Simulation summary

DFT-r2SCAN run on Y2Nb4Ga3C3 in C2/c, #15 finished: per-atom electron population of the occupied Y(4d) states = 2.0, per-atom electron population of the occupied Nb(4d) states = 4.0, occupied Nb 4d band centre relative to EF = -3.07 eV, per-atom electron population of the occupied Ga(4s) states = 1.1, occupied Ga 4s band centre relative to EF = -6.77 eV, per-atom electron population of the occupied Ga(4p) states = 2.3
DFT-r2SCAN run on TiTaCAs in P63mc finished: per-atom electron population of the occupied Ti(3d) states = 2.9, occupied Ti 3d band centre relative to EF = -2.79 eV, per-atom electron population of the occupied Ta(5d) states = 3.9, per-atom electron population of the occupied C(2p) states = 3.4, occupied C 2p band centre relative to EF = -4.21 eV, per-atom electron population of the occupied As(4s) states = 1.5
r2SCAN+rVV10 run on Sr2OBr2 in Ibam, #72 finished: per-atom electron population of the occupied O(2p) states = 5.4, normalized first moment of the occupied O 2p projected density of states about the VBM = -0.39 eV, per-atom electron population of the occupied Br(4p) states = 5.7, normalized first moment of the occupied Br 4p projected density of states about the VBM = -2.13 eV
DFT-r2SCAN run on B2 CoGa finished: per-atom electron population of the occupied Co(3d) states = 8.0, occupied Co 3d band centre relative to EF = -1.80 eV, per-atom electron population of the occupied Ga(4s) states = 1.0, occupied Ga 4s band centre relative to EF = -7.80 eV, per-atom electron population of the occupied Ga(4p) states = 2.4, occupied Ga 4p band centre relative to EF = -4.64 eV
DFT-r2SCAN run on Cd3Sc2Ge3O12 in Ia-3d finished: per-atom electron population of the occupied Cd(4d) states = 10, normalized first moment of the occupied Cd 4d projected density of states about the VBM = -6.02 eV, per-atom electron population of the occupied Sc(3d) states = 1.2, normalized first moment of the occupied Sc 3d projected density of states about the VBM = -2.68 eV, per-atom electron population of the occupied Ge(4s) states = 0.5, normalized first moment of the occupied Ge 4s projected density of states about the VBM = -6.55 eV
DFT-r2SCAN run on Li2Th(AsO4)2 in P2_1/c, #14 finished: per-atom electron population of the occupied Th(6d) states = 1.3, normalized first moment of the occupied Th 6d projected density of states about the VBM = -3.01 eV, per-atom electron population of the occupied Th(5f) states = 0.6, normalized first moment of the occupied Th 5f projected density of states about the VBM = -1.81 eV, per-atom electron population of the occupied As(4s) states = 0.5, normalized first moment of the occupied As 4s projected density of states about the VBM = -7.69 eV
r2SCAN+U run on BiCoO(PO4) in P2_1/c, #14 finished: per-atom electron population of the occupied Bi(6s) states = 1.8, normalized first moment of the occupied Bi 6s projected density of states about the VBM = -8.36 eV, per-atom electron population of the occupied Bi(6p) states = 1.3, normalized first moment of the occupied Bi 6p projected density of states about the VBM = -3.97 eV, per-atom electron population of the occupied Co(3d) states = 7.2, normalized first moment of the occupied Co 3d projected density of states about the VBM = -2.26 eV
DFT-r2SCAN run on LaAu3Zn in Pnma, #62 finished: per-atom electron population of the occupied La(5d) states = 2.4, occupied La 5d band centre relative to EF = -3.01 eV, per-atom electron population of the occupied La(4f) states = 0.2, occupied La 4f band centre relative to EF = -2.49 eV, per-atom electron population of the occupied Au(5d) states = 9.7, occupied Au 5d band centre relative to EF = -4.62 eV
DFT-r2SCAN run on Au2AgIn in I-4m2, #119 finished: per-atom electron population of the occupied Au(5d) states = 9.7, occupied Au 5d band centre relative to EF = -4.72 eV, per-atom electron population of the occupied Ag(4d) states = 9.8, occupied Ag 4d band centre relative to EF = -4.97 eV, per-atom electron population of the occupied In(5s) states = 1.4, occupied In 5s band centre relative to EF = -6.04 eV
r2SCAN+rVV10 run on TlBaTaS4 in Pnma finished: per-atom electron population of the occupied S(3p) states = 4.7, normalized first moment of the occupied S 3p projected density of states about the VBM = -1.81 eV
r2SCAN+U run on RbV(HPO3)2 in Cmc2_1, #36 finished: per-atom electron population of the occupied P(3p) states = 1.5, normalized first moment of the occupied P 3p projected density of states about the VBM = -6.95 eV, per-atom electron population of the occupied O(2p) states = 5.1, normalized first moment of the occupied O 2p projected density of states about the VBM = -4.43 eV
DFT-r2SCAN run on SrAg2ZnIn in Imm2, #44 finished: per-atom electron population of the occupied In(5p) states = 3.0, occupied In 5p band centre relative to EF = -2.32 eV
DFT-r2SCAN run on CdSeO3 in P21/c finished: per-atom electron population of the occupied Cd(4d) states = 9.9, normalized first moment of the occupied Cd 4d projected density of states about the VBM = -6.07 eV, per-atom electron population of the occupied Se(4p) states = 2.1, normalized first moment of the occupied Se 4p projected density of states about the VBM = -4.52 eV, per-atom electron population of the occupied O(2p) states = 5.0, normalized first moment of the occupied O 2p projected density of states about the VBM = -2.47 eV
r2SCAN+U run on FeV6Sb3O24 in R3 finished: per-atom electron population of the occupied Fe(3d) states = 5.5, normalized first moment of the occupied Fe 3d projected density of states about the VBM = -5.40 eV, per-atom electron population of the occupied V(3d) states = 2.9, normalized first moment of the occupied V 3d projected density of states about the VBM = -3.04 eV, per-atom electron population of the occupied Sb(5s) states = 0.6, normalized first moment of the occupied Sb 5s projected density of states about the VBM = -7.92 eV
r2SCAN+rVV10 run on Sr5Mg2Sb5F in Cmcm, #63 finished: per-atom electron population of the occupied Sb(5s) states = 1.8, occupied Sb 5s band centre relative to EF = -8.77 eV, per-atom electron population of the occupied Sb(5p) states = 4.7, occupied Sb 5p band centre relative to EF = -1.88 eV, per-atom electron population of the occupied F(2p) states = 5.8, occupied F 2p band centre relative to EF = -6.28 eV
r2SCAN+U run on Ba2CmMoO6 in P-1, #2 finished: per-atom electron population of the occupied Mo(4d) states = 3.5, normalized first moment of the occupied Mo 4d projected density of states about the VBM = -4.91 eV, per-atom electron population of the occupied O(2p) states = 5.0, normalized first moment of the occupied O 2p projected density of states about the VBM = -3.61 eV
DFT-r2SCAN run on ReOs3 in P6_3/mmc, #194 finished: per-atom electron population of the occupied Re(5d) states = 5.8, occupied Re 5d band centre relative to EF = -3.60 eV, per-atom electron population of the occupied Os(5d) states = 6.9, occupied Os 5d band centre relative to EF = -3.67 eV
DFT-r2SCAN run on Sc3Cu2Al7 in R-3m, #166 finished: per-atom electron population of the occupied Sc(3d) states = 1.9, occupied Sc 3d band centre relative to EF = -1.54 eV, per-atom electron population of the occupied Cu(3d) states = 9.7, occupied Cu 3d band centre relative to EF = -3.99 eV, per-atom electron population of the occupied Al(3p) states = 2.5, occupied Al 3p band centre relative to EF = -3.60 eV
r2SCAN+U run on Na2SrVO(PO4)2 in Pnma, #62 finished: per-atom electron population of the occupied V(3d) states = 3.0, normalized first moment of the occupied V 3d projected density of states about the VBM = -3.07 eV, per-atom electron population of the occupied P(3p) states = 1.0, normalized first moment of the occupied P 3p projected density of states about the VBM = -5.80 eV, per-atom electron population of the occupied O(2p) states = 5.0, normalized first moment of the occupied O 2p projected density of states about the VBM = -3.51 eV
DFT-r2SCAN run on BaPd2O4 in I41/a finished: per-atom electron population of the occupied Ba(5p) states = 5.9, occupied Ba 5p band centre relative to EF = -10.95 eV, per-atom electron population of the occupied Pd(4d) states = 8.2, occupied Pd 4d band centre relative to EF = -2.93 eV, per-atom electron population of the occupied O(2p) states = 5.0, occupied O 2p band centre relative to EF = -3.09 eV
DFT-r2SCAN run on RaMg(CO3)2 in R-3m finished: per-atom electron population of the occupied C(2p) states = 1.4, normalized first moment of the occupied C 2p projected density of states about the VBM = -6.26 eV, per-atom electron population of the occupied O(2p) states = 4.9, normalized first moment of the occupied O 2p projected density of states about the VBM = -3.45 eV
DFT-r2SCAN run on Pt5GaSi in P4/mmm, #123 finished: per-atom electron population of the occupied Si(3p) states = 2.8, occupied Si 3p band centre relative to EF = -4.88 eV
r2SCAN+rVV10 run on Ca2InCl5 in Cmcm, #63 finished: per-atom electron population of the occupied In(5s) states = 1.9, normalized first moment of the occupied In 5s projected density of states about the VBM = -1.88 eV, per-atom electron population of the occupied In(5p) states = 0.8, per-atom electron population of the occupied Cl(3p) states = 5.7, normalized first moment of the occupied Cl 3p projected density of states about the VBM = -2.62 eV
DFT-r2SCAN run on Sc6SbP3S2 in C2/m, #12 finished: per-atom electron population of the occupied P(3p) states = 4.1, occupied P 3p band centre relative to EF = -3.44 eV, per-atom electron population of the occupied S(3p) states = 4.8, occupied S 3p band centre relative to EF = -4.93 eV
r2SCAN+rVV10 run on C4H7NO5 in P2_12_12_1, #19 finished: per-atom electron population of the occupied C(2p) states = 2.2, normalized first moment of the occupied C 2p projected density of states about the VBM = -5.84 eV, per-atom electron population of the occupied H(1s) states = 0.5, normalized first moment of the occupied H 1s projected density of states about the VBM = -6.68 eV, per-atom electron population of the occupied O(2p) states = 4.7, normalized first moment of the occupied O 2p projected density of states about the VBM = -3.61 eV
r2SCAN+rVV10 run on K2NpZr2S6 in C2/m, #12 finished: per-atom electron population of the occupied K(3p) states = 6.0, occupied K 3p band centre relative to EF = -15.09 eV, per-atom electron population of the occupied Np(6d) states = 2.2, per-atom electron population of the occupied Np(5f) states = 4.1, occupied Np 5f band centre relative to EF = -1.35 eV, per-atom electron population of the occupied Zr(4d) states = 2.7
DFT-r2SCAN run on Y6Ga2O in P21/c finished: per-atom electron population of the occupied O(2p) states = 4.9, occupied O 2p band centre relative to EF = -5.69 eV
r2SCAN+U run on FePtPaO6 in P-31c, #163 finished: per-atom electron population of the occupied Pa(5f) states = 1.6, normalized first moment of the occupied Pa 5f projected density of states about the VBM = -2.13 eV, per-atom electron population of the occupied O(2p) states = 4.8, normalized first moment of the occupied O 2p projected density of states about the VBM = -2.99 eV
DFT-r2SCAN run on NaLiPbF6 in P-31c finished: per-atom electron population of the occupied Pb(6s) states = 0.8, normalized first moment of the occupied Pb 6s projected density of states about the VBM = -5.48 eV, per-atom electron population of the occupied Pb(6p) states = 0.7, normalized first moment of the occupied Pb 6p projected density of states about the VBM = -2.34 eV, per-atom electron population of the occupied F(2p) states = 5.6, normalized first moment of the occupied F 2p projected density of states about the VBM = -0.91 eV
DFT-r2SCAN run on Sr2AgIn4Al3 in P-4m2, #115 finished: per-atom electron population of the occupied Ag(4d) states = 9.8, occupied Ag 4d band centre relative to EF = -5.01 eV, per-atom electron population of the occupied In(5s) states = 1.1, occupied In 5s band centre relative to EF = -5.95 eV, per-atom electron population of the occupied In(5p) states = 2.4, occupied In 5p band centre relative to EF = -2.77 eV
DFT-r2SCAN run on hafnium (Hf) in P6_3/mmc, #194 finished: per-atom electron population of the occupied Hf(5d) states = 3.0, occupied Hf 5d band centre relative to EF = -1.59 eV
r2SCAN+U run on Li2Cr2SnO6 in Cmce, #64 finished: per-atom electron population of the occupied O(2p) states = 5.1, normalized first moment of the occupied O 2p projected density of states about the VBM = -3.17 eV